Calculated properties

cristobalite-like GeSe2 (space group I-42d) / ensemble Monte Carlo (on r²SCAN's valleys corrected by HSE06) / drift velocity of electrons at 20 kV/cm 0.106 10⁷ cm/s
Ag$_{2}$BeGeS$_{4}$ (space group I-4) / ensemble Monte Carlo (on r²SCAN's valleys corrected by HSE06) / drift velocity of electrons at 20 kV/cm 0.754 10⁷ cm/s
InSiTe (space group R-3m) / ensemble Monte Carlo (on r²SCAN's valleys corrected by HSE06) / drift velocity of electrons at 20 kV/cm 0.677 10⁷ cm/s
stannite Cu$_{2}$ZnSiTe$_{4}$ (space group I-42m) / ensemble Monte Carlo (on r²SCAN's valleys corrected by HSE06) / drift velocity of electrons at 20 kV/cm 0.837 10⁷ cm/s
AgMg$_{2}$InTe$_{4}$ (space group I-42m) / ensemble Monte Carlo (on r²SCAN's valleys corrected by HSE06) / drift velocity of electrons at 20 kV/cm 1.108 10⁷ cm/s
BaPd$_{2}$S$_{4}$ (space group P2$_{1}$/m) / ensemble Monte Carlo (on r²SCAN's valleys corrected by HSE06) / drift velocity of electrons at 20 kV/cm 0.139 10⁷ cm/s